First-principles data

crystal  space group  functional  net magnetic moment [μB/atom]
tetragonal AlRuO4  I41md  DFT-r2SCAN  0.00
orthorhombic MoZn5  Cmmm  DFT-r2SCAN  0.00